PBEsol on r²SCAN geometries predicts that interstitial B (1.2 Å outside the electrode's outer plane; nearest its centre are B at 0.0 Å, O at 1.4 Å and O at 1.4 Å) in a stack of TiN(001)/m-ZrO2(010)/TiN(001) stack with 5.5 extra O atoms per nm² (remark: atoms' shifts narrowly missed their lab check; one small model of the interface; includes a wider rearrangement of the stack) has an initial-state Ti 2p binding-energy shift caused by the defect (one atom 2.9 Å from the defect's centre, the higher in value of 2 sorts there) of -0.17 eV, an initial-state O 1s binding-energy shift caused by the defect (one atom 2.9 Å from the defect's centre) of -0.06 eV, an initial-state O 1s binding-energy shift caused by the defect (one atom 3.0 Å from the defect's centre) of 0.05 eV, an initial-state N 1s binding-energy shift caused by the defect (one atom 3.0 Å from the defect's centre) of 0.12 eV, an initial-state Zr 3d binding-energy shift caused by the defect (one atom 3.1 Å from the defect's centre) of 0.29 eV and an initial-state Zr 3d binding-energy shift caused by the defect (one atom 3.3 Å from the defect's centre) of 0.34 eV.